Simulation summary

Formula; Case; Theory; Remark; Result
a-InGaZnO (In:Ga:Zn = 2:1:2); O atom (bonded to 2 In and 2 Zn at 1.91 to 2.20 Å), no defects, quench #7; r2SCAN meta-GGA; "such values missed their lab check; a learned potential made the glass"; "¹⁷O QCC (C_Q) -2.19 MHz; electric field gradient asymmetry parameter 0.34"
amorphous Ga-Zn oxide (Ga:Zn = 1:1); "O atom (bonded to 1 Ga and 3 Zn; 3.19 Å from the defect) at interstitial H (charge +1; as a hydroxyl; nearest metals Zn at 2.4 Å, Zn at 2.5 Å, Zn at 2.5 Å, Ga at 3.0 Å and Zn at 3.0 Å)"; LAK on r²SCAN geometries; "such values missed their lab check; a learned potential made the glass"; ¹⁷O QCC (C_Q) 1.43 MHz
amorphous InGaZnO₄ generated with a cooling rate of 3 K/ps; "O atom (bonded to 1 In and 2 Ga; 2.58 Å from the defect) at an O vacancy with one H 2.3 Å away (charge -1; as H on metal; the missing O was bonded to 2 In and 1 Ga; the metals nearest to the vacant site are Ga at 1.4 Å, In at 1.8 Å, In at 2.2 Å, Ga at 3.3 Å and Zn at 3.5 Å)"; HSE06 on r²SCAN geometries; "such values missed their lab check; a learned potential made the glass; metals trap two of the electrons, and in HSE06 such forms are almost never as stable as charge +1"; ¹⁷O QCC (C_Q) 6.49 MHz
amorphous In-Zn oxide (In:Zn = 1:2); "O atom (bonded to 3 In and 1 Zn; 3.76 Å from the defect) at interstitial H (charge +1; as a hydroxyl; nearest metals Zn at 2.3 Å, Zn at 2.4 Å, In at 2.5 Å, Zn at 2.5 Å and Zn at 2.6 Å)"; r2SCAN meta-GGA; "such values missed their lab check; a learned potential made the glass"; "¹⁷O QCC (C_Q) 2.77 MHz; electric field gradient asymmetry parameter 0.62"
amorphous-phase In₂O₃; O atom (bonded to 4 In at 2.16 to 2.26 Å), no defects, quench #6; r2SCAN meta-GGA; "such values missed their lab check; a learned potential made the glass"; "¹⁷O QCC (C_Q) 0.92 MHz; electric field gradient asymmetry parameter 0.89"
a-InGaZnO (In:Ga:Zn = 1:2:1); "O atom (of a hydroxyl; neighbours Ga at 1.90 Å (which has 4 O), Ga at 1.95 Å (5 O); H at 0.967 Å; 0.97 Å from the defect) at interstitial H (charge +1; as a hydroxyl; nearest metals Ga at 2.4 Å, Ga at 2.5 Å, Zn at 2.9 Å, In at 3.1 Å and Ga at 3.2 Å)"; r2SCAN meta-GGA; "such values missed their lab check; a learned potential made the glass; the sign means little, as η is near 1"; "¹⁷O QCC (C_Q) 7.31 MHz; electric field gradient asymmetry parameter 0.93"
a-InGaZnO (In:Ga:Zn = 1:1:4); "O atom (bonded to 1 Ga and 2 Zn; 2.66 Å from the defect) at an O vacancy holding two H (charge +2; as one H on metal and a hydroxyl; the missing O was bonded to 2 In and 2 Zn; nearest metals In at 1.9 Å, Zn at 2.1 Å, Zn at 2.2 Å, Ga at 3.1 Å and In at 3.2 Å)"; r2SCAN meta-GGA; "such values missed their lab check; a learned potential made the glass"; "¹⁷O QCC (C_Q) 4.57 MHz; electric field gradient asymmetry parameter 0.05"
amorphous Ga-Zn oxide (Ga:Zn = 5:1); O atom (bonded to 3 Ga at 1.82 to 1.95 Å), defect-free, quenched sample 5; r2SCAN meta-GGA; "such values missed their lab check; a learned potential made the glass"; "¹⁷O QCC (C_Q) 6.28 MHz; electric field gradient asymmetry parameter 0.35"